- TaMo3C2N2 in P3m1: PBEsol lowest q = 0 optical phonon frequency ν_opt (minus sign if imaginary) 125.2 cm^-1
- K2NaTlI4 in P2/m: r2SCAN calculated E_g^dir 3.915 eV
- Sr2PdPtO6 in P312: r²SCAN+D3(BJ) directionally averaged hole effective mass (harmonic mean) 2.500 m₀, ω_max(Γ) of the simulation cell 633.0 cm^-1, mixing energy relative to SrPdO3 and SrPtO3 in the P6322 structure -2.041 meV/atom
- ordered In0.5Ga0.5MoO4 in P-3m1: LDA calculated E_g^dir 3.314 eV
- WMoO4 in Imm2: PBEsol+DMFT highest long-lived on-site d-electron moment in the paramagnetic (PM) phase 0.360 μB, largest instantaneous d-electron local moment 1.677 μB, quasiparticle mass enhancement 1/Z 1.247
- HgO (mercury monoxide) in P3221: r²SCAN+D3(BJ) (remark: doubtful: two programs disagree under rVV10) calculated energy band gap 1.64 eV [experimental value: HgO (Pnma): band gap = 2.2 eV]
- CoNi3In4 in Im-3m: HSE06 lowest q = 0 optical phonon frequency ν_opt (minus sign if imaginary) 75.00 cm^-1
- Sc3AsS2Se4 in Cm, +2.25% [010] uniaxial strain: r²SCAN+D3(BJ) longest As–X distance (X = first-shell neighbor) 2.537 Å, mean lateral strain ε_lat -0.515 %